Calculated properties

crystal & case & theory & minimum bond length from adsorbed-species tungsten to surface silicon [Å] & shortest adsorbate-surface W-W bond length [Å] & r(W–Cl) within the adsorbate [Å] \\
\hline
WCl adsorbed on Si-terminated tetragonal WSi2(112) precovered with 12.1 Si per nm² & 1.24 nm² cell & rev-vdW-DF2 & 2.48 & 3.17 & 2.42 \\